DFT results

Q: What does r2SCAN give for NbAgO3 (space group #12)?
A: The flatness of the Wulff construction is 1.11, the area fraction of the dominant facet family in the Wulff shape is 59 %, the average surface energy of the equilibrium crystal shape is 0.59 J m⁻², the formation energy at a particle size of 5 nm is -2.022 eV atom⁻¹ and the Wulff crystal sphericity is 0.87.

Q: What does r2SCAN give for Tl2SiF6 (space group Fm-3m)?
A: The flatness of the Wulff construction is 1, the degree of elongation of the equilibrium particle shape is 1 and the formation energy at a particle size of 5 nm is -2.855 eV atom⁻¹.

Q: What does r²SCAN+rVV10 give for V2InCl6 (space group #10) (face: (0 0 1))?
A: The flatness of the Wulff construction is 2.91.

Q: What does r²SCAN+rVV10 give for CsCuTiSeS2 (space group Cmc21)?
A: The flatness of the Wulff construction is 1.06 and the average surface energy of the equilibrium crystal shape is 0.48 J m⁻².

Task: estimate the r2SCAN result for Sc6B8NF (space group #156).
Answer: flatness of the Wulff construction 7.09, area fraction of the dominant facet family in the Wulff shape 79 %, average surface energy of the equilibrium crystal shape 0.76 J m⁻², formation energy at a particle size of 5 nm -1.168 eV atom⁻¹ and Wulff crystal sphericity 0.53

Task: estimate the r²SCAN+rVV10 result for Ta7Se2S (space group #129).
Answer: flatness of the Wulff construction 6.29 and formation energy at a particle size of 5 nm -0.368 eV atom⁻¹

Q: What does r²SCAN+rVV10 give for Hf12Sc16CsB6S24 (space group #10)?
A: The flatness of the Wulff construction is 4.31, the area fraction of the dominant facet family in the Wulff shape is 70 % and the formation energy at a particle size of 5 nm is -1.681 eV atom⁻¹.

Q: What does r2SCAN give for Au (space group P4132)?
A: The flatness of the Wulff construction is 1 and the degree of elongation of the equilibrium particle shape is 1.

Task: estimate the r²SCAN+rVV10 result for Rb2Te3 (space group #36).
Answer: flatness of the Wulff construction 1.07

Q: What does r2SCAN give for PbHg2Hf3Sc3B8N (space group #156)?
A: The flatness of the Wulff construction is 5.06, the area fraction of the dominant facet family in the Wulff shape is 72 %, the average surface energy of the equilibrium crystal shape is 0.89 J m⁻² and the formation energy at a particle size of 5 nm is -0.782 eV atom⁻¹.

Q: What does r²SCAN+rVV10 give for Cs2RbIn2AlSe6 (space group C2)?
A: The flatness of the Wulff construction is 3.13, the area fraction of the dominant facet family in the Wulff shape is 62 % and the average surface energy of the equilibrium crystal shape is 0.25 J m⁻².

Q: What does r2SCAN give for Sc7Zr11HgB34Bi (space group P3m1)?
A: The flatness of the Wulff construction is 9.09 and the average surface energy of the equilibrium crystal shape is 0.79 J m⁻².

Task: estimate the r²SCAN+rVV10 result for Sr3GeO5 (space group #160).
Answer: flatness of the Wulff construction 1